{"compound": "Ca-Ni-Zn compound CaNi₂Zn₃", "space_group": "No. 191", "method": "r2SCAN meta-GGA", "mean Bader effective charge QB of Ca [e]": 1.37, "mean Bader effective charge QB of Ni [e]": -0.54, "mean Bader effective charge QB of Zn [e]": -0.10}
{"compound": "yttrium hafnium nitride (Y₅HfN₆)", "space_group": "No. 12", "method": "r2SCAN meta-GGA", "mean Bader effective charge QB of Y [e]": 1.91, "mean Bader effective charge QB of Hf [e]": 2.29, "mean Bader effective charge QB of N [e]": -1.97}
{"compound": "lead bismuth vanadium oxide (PbBiVO₅)", "space_group": "No. 12", "method": "r2SCAN meta-GGA", "mean Bader effective charge QB of Pb [e]": 1.48, "mean Bader effective charge QB of Bi [e]": 1.99, "mean Bader effective charge QB of V [e]": 2.24, "mean Bader effective charge QB of O [e]": -1.14}
{"compound": "Ca₂YbCu₂O₄Cl₂", "space_group": "No. 139", "method": "r2SCAN+U", "mean Bader effective charge QB of Ca [e]": 1.60, "mean Bader effective charge QB of Yb [e]": 1.95, "mean Bader effective charge QB of Cu [e]": 0.90, "mean Bader effective charge QB of O [e]": -1.32, "mean Bader effective charge QB of Cl [e]": -0.82}
{"compound": "SrAl2As2O7", "space_group": "R32", "method": "r2SCAN meta-GGA", "mean Bader effective charge QB of Sr [e]": 1.72, "mean Bader effective charge QB of Al [e]": 2.56, "mean Bader effective charge QB of As [e]": 1.77, "mean Bader effective charge QB of O [e]": -1.49}
{"compound": "CaLaCuSe3", "space_group": "Pnma", "method": "r2SCAN+rVV10", "mean Bader effective charge QB of Ca [e]": 1.52, "mean Bader effective charge QB of La [e]": 1.81, "mean Bader effective charge QB of Cu [e]": 0.29, "mean Bader effective charge QB of Se [e]": -1.21}
{"compound": "Hf-Au-Zn compound Hf₂Au₂Zn₁₅", "space_group": "No. 166", "method": "r2SCAN meta-GGA", "mean Bader effective charge QB of Hf [e]": 1.54, "mean Bader effective charge QB of Au [e]": -0.92, "mean Bader effective charge QB of Zn [e]": -0.08}
{"compound": "yttrium bismuth tantalum oxide (YBi₂TaO₇)", "space_group": "No. 74", "method": "r2SCAN meta-GGA", "mean Bader effective charge QB of Y [e]": 2.27, "mean Bader effective charge QB of Bi [e]": 2.00, "mean Bader effective charge QB of Ta [e]": 3.05, "mean Bader effective charge QB of O [e]": -1.33}
{"compound": "AcCrPuO6", "space_group": "P-31c", "method": "r2SCAN+U", "mean Bader effective charge QB of Cr [e]": 1.90, "mean Bader effective charge QB of Ac [e]": 2.41, "mean Bader effective charge QB of Pu [e]": 2.63, "mean Bader effective charge QB of O [e]": -1.16}
{"compound": "ordered Mg₀.₁₂₅Cd₀.₈₇₅O", "space_group": "No. 156", "method": "r2SCAN meta-GGA", "mean Bader effective charge QB of Mg [e]": 1.74, "mean Bader effective charge QB of Cd [e]": 1.21, "mean Bader effective charge QB of O [e]": -1.27}
{"compound": "C11H16N2O3", "space_group": "P-1", "method": "r2SCAN+rVV10", "mean Bader effective charge QB of C [e]": 0.36, "mean Bader effective charge QB of H [e]": 0.08, "mean Bader effective charge QB of O [e]": -1.20, "mean Bader effective charge QB of N [e]": -0.85}
{"compound": "Y-Au-Zn-Al compound Y₂Au₄ZnAl₃", "space_group": "No. 115", "method": "r2SCAN meta-GGA", "mean Bader effective charge QB of Y [e]": 1.79, "mean Bader effective charge QB of Au [e]": -2.21, "mean Bader effective charge QB of Zn [e]": 0.21, "mean Bader effective charge QB of Al [e]": 1.68}
{"compound": "Y-Ta-Pd compound YTaPd₆", "space_group": "No. 123", "method": "r2SCAN meta-GGA", "mean Bader effective charge QB of Y [e]": 1.73, "mean Bader effective charge QB of Ta [e]": 1.59, "mean Bader effective charge QB of Pd [e]": -0.55}
{"compound": "RbSb(AsO₄)₂", "space_group": "No. 147", "method": "r2SCAN meta-GGA", "mean Bader effective charge QB of Rb [e]": 0.91, "mean Bader effective charge QB of Sb [e]": 3.20, "mean Bader effective charge QB of As [e]": 2.85, "mean Bader effective charge QB of O [e]": -1.23}
{"compound": "Na5UO5", "space_group": "C2/m", "method": "r2SCAN+U", "mean Bader effective charge QB of Na [e]": 0.85, "mean Bader effective charge QB of U [e]": 2.72, "mean Bader effective charge QB of O [e]": -1.40}
{"compound": "Rb3WH7", "space_group": "Fmm2", "method": "r2SCAN meta-GGA", "mean Bader effective charge QB of Rb [e]": 0.81, "mean Bader effective charge QB of W [e]": 1.45, "mean Bader effective charge QB of H [e]": -0.55}
{"compound": "Mg-Ni-Zn compound Mg₂Ni₃Zn", "space_group": "No. 194", "method": "r2SCAN meta-GGA", "mean Bader effective charge QB of Mg [e]": 1.57, "mean Bader effective charge QB of Ni [e]": -0.95, "mean Bader effective charge QB of Zn [e]": -0.31}
{"compound": "scandium indium silicide (Sc₅InSi₂)", "space_group": "No. 140", "method": "r2SCAN meta-GGA", "mean Bader effective charge QB of Sc [e]": 1.36, "mean Bader effective charge QB of In [e]": -2.55, "mean Bader effective charge QB of Si [e]": -2.12}
{"compound": "RaCo₂(PO₄)₂·H₂O", "space_group": "No. 5", "method": "r2SCAN+U", "mean Bader effective charge QB of Ra [e]": 1.74, "mean Bader effective charge QB of Co [e]": 1.45, "mean Bader effective charge QB of H [e]": 0.63, "mean Bader effective charge QB of P [e]": 3.86, "mean Bader effective charge QB of O [e]": -1.51}
{"compound": "Nb₃AsSe₃", "space_group": "No. 176", "method": "r2SCAN meta-GGA", "mean Bader effective charge QB of Nb [e]": 1.27, "mean Bader effective charge QB of As [e]": -1.20, "mean Bader effective charge QB of Se [e]": -0.87}
{"compound": "lithium copper nitride (Li₇Cu₂N₃)", "space_group": "No. 166", "method": "r2SCAN meta-GGA", "mean Bader effective charge QB of Li [e]": 0.85, "mean Bader effective charge QB of Cu [e]": 0.11, "mean Bader effective charge QB of N [e]": -2.06}
{"compound": "Pd-Au compound PdAu", "space_group": "No. 10", "method": "r2SCAN meta-GGA", "mean Bader effective charge QB of Pd [e]": 0.08, "mean Bader effective charge QB of Au [e]": -0.08}
{"compound": "tantalum palladium selenide (TaPd₂Se₃)", "space_group": "No. 11", "method": "r2SCAN+rVV10", "mean Bader effective charge QB of Pd [e]": -0.11, "mean Bader effective charge QB of Ta [e]": 1.74, "mean Bader effective charge QB of Se [e]": -0.51}
{"compound": "C18H14ClNO4", "space_group": "P-1", "method": "r2SCAN+rVV10", "mean Bader effective charge QB of C [e]": 0.26, "mean Bader effective charge QB of H [e]": 0.12, "mean Bader effective charge QB of O [e]": -1.18, "mean Bader effective charge QB of N [e]": -1.29, "mean Bader effective charge QB of Cl [e]": -0.30}